Simulation summary

crystal & symmetry & system & method & remark & result \\
\hline
MnIrCoGe & F-43m & Ag substituting for Ir, 1 in 8 & GAM & doubtful: it includes the strain energy of another functional's geometry & substitution energy 2.34 eV \\
Cu$_2$HgSiS$_4$ & Pmn2$_1$, #31 & substitutional Sb impurity at the Hg site, 1 in 4 & r2SCAN & - & net spin moment of the cell 1 μB; largest spin moment on one atom 0.309 μB \\
Hf$_2$TiTaN & P4/mmm, #123 & neutral Ta vacancy, 40-atom cell & r2SCAN & - & density of states within about 0.4 eV of the Fermi level 0.678 states/eV per atom \\
Nb$_5$Ir$_4$Zn & P4/mmm, #123 & substitutional Sc impurity at the Nb site (site 2 of 3), 1 in 20 & r2SCAN & - & density of states within about 0.4 eV of the Fermi level 0.773 states/eV per atom \\
In2Ga2SSe3 & Pm & sheet, 1 layer & rev-vdW-DF2 & doubtful & ionization energy 6.25 eV \\
Ru$_2$RhAl$_3$ & P-3m1, #164 & - & TM & - & density of states within about 0.4 eV of the Fermi level 0.572 states/eV per atom \\
MnFe$_6$Ge$_6$ & P6/mmm, #191 & - & MACE-MPA-0 (machine-learned potential) & - & elastic constant C44 48.32 GPa; Poisson's ratio (Hill average) 0.287; longitudinal speed of sound in a polycrystal 5.117 km/s; transverse speed of sound in a polycrystal 2.796 km/s; elastic Debye temperature 390.1 K \\
Pd$_6$AlSn$_2$ & P-62m, #189 & (10-10) face, 18.2 Å film & PBEsol & - & surface energy 1.40 J/m2 \\
ScRh$_2$NiB & P4/mmm, #123 & substitutional Co impurity at the Rh site, 1 in 12 & PET-OMat-S (machine-learned potential) & - & substitution energy 0.78 eV \\
NiAl$_5$ & P-3m1, #164 & (11-20) face, 8.4 Å film & mBEEF & doubtful: it includes the strain energy of another functional's geometry & surface energy 1.23 J/m2 \\
Ta$_2$Mo & I4/mmm, #139 & (110) face, 6.8 Å film & LDA & doubtful: it includes the strain energy of another functional's geometry & surface energy 3.20 J/m2 \\
CaPt$_2$AuO$_6$ & C2/m, #12 & - & r2SCAN & - & density of states within about 0.4 eV of the Fermi level 0.259 states/eV per atom \\
Y3GeC & Cmcm & (100) surface, 5.5 Å film & r2SCAN & - & mean distance to the nearest neighbour 2.475 Å; distance between the film's outermost nuclei 4.351 Å; shortest distance between two atoms 2.320 Å \\
Ti2GeO6 & P42/mnm & - & rigid-ion Morse (force field) & - & bulk modulus 244 GPa \\
Mn$_6$Ga$_5$Al & Cmmm, #65 & (010) face, 17.1 Å film & r2SCAN & - & density of states within about 0.2 eV of the Fermi level 0.487 states/eV per atom; largest spin moment on one atom 3.929 μB \\
CaTl$_2$O$_4$ & Cmcm, #63 & substitutional In impurity at the Tl site, 1 in 12 & LDA & doubtful: it includes the strain energy of another functional's geometry & substitution energy -2.38 eV \\
Ti$_2$C & P-3m1, #164 & neutral Ti self-interstitial, 27-atom cell & rMS-RPBEl & - & density of states within about 0.4 eV of the Fermi level 0.844 states/eV per atom \\
TaIr4Al5 & P4/mmm & - & PBEsol & without LO-TO splitting & top optical phonon 444 cm-1 \\
Ta$_5$Pd & P-1, #2 & - & PBEsol & - & volume 17.2 Å³/atom \\
AmSb & R-3m, #166 & - & rVV10 & - & density of states within about 0.4 eV of the Fermi level 2.146 states/eV per atom; largest spin moment on one atom 6.226 μB \\
CaY$_2$O$_2$ & I4/mmm, #139 & (100) face, 7.8 Å film & HSE06 & doubtful & density of states within about 0.2 eV of the Fermi level 0.496 states/eV per atom \\
Ti$_3$Co$_4$Ni$_2$Al$_3$ & P4mm, #99 & neutral Co-on-Ni antisite defect (13-fold site), 48-atom cell & r2SCAN & - & density of states within about 0.4 eV of the Fermi level 0.592 states/eV per atom; spin polarisation near the Fermi level 19.57 % \\
VNi$_2$Ga & P6$_3$/mmc, #194 & - & r2SCAN & - & density of states within about 0.4 eV of the Fermi level 0.732 states/eV per atom \\
Ru3Ir8 & C2/m & - & PBEsol+DMFT & - & theoretical band gap 0.00 eV \\
MgPd14In & P4/mmm & neutral Pd vacancy (site 4 of 5), 32-atom cell & r2SCAN & - & mean outward shift of the defect site's first shell of neighbours -0.045 Å; largest shift of a host atom 0.100 Å \\
BaGeO3 & P212121 & (100) surface, 9.1 Å film & r2SCAN & - & ionization energy 5.61 eV \\
Ta$_3$TiCu$_6$Ga$_2$ & Cm, #8 & - & v2-sregTM & - & theoretical band gap 0.00 eV \\
MgAgSn & I4/mmm, #139 & - & OFR2 & - & theoretical band gap 0.00 eV \\
Y$_8$GaGe$_3$Te$_4$ & R-3m, #166 & substitutional Si impurity at the Ge site, 1 in 6 & r2SCAN & - & lattice constant a 8.456 Å; lattice constant c 21.49 Å; mean distance from the doped site to its 6 nearest neighbours 2.898 Å; change in volume per atom -0.112 % \\
Ru$_3$Co$_2$Ni$_2$ & Cm, #8 & - & PBEsol & - & volume 11.7 Å³/atom \\
Ba3Sb2P & P-62m & - & HSE06 & - & energy of formation -1.16 eV/atom \\
BaMnCO$_3$F$_2$ & P6$_3$/m, #176 & substitutional N impurity at the O site, 1 in 18 & DD-r²SCANH & - & theoretical widest gap near the Fermi level 4.242 eV; theoretical gap between filled and empty levels 4.242 eV; net spin moment of the cell 29 μB; largest spin moment on one atom 4.420 μB \\